Simulation summary

* C5H9N3 (P2_12_12_1, orthorhombic): r2SCAN+rVV10 shortest H–N distance 1.01 Å, shortest C–H distance 1.08 Å, shortest C–N distance 1.32 Å
* H6InK2Na (Fm-3m, cubic): r2SCAN meta-GGA shortest In–H distance 1.95 Å, shortest Na–H distance 2.25 Å, shortest K–H distance 2.97 Å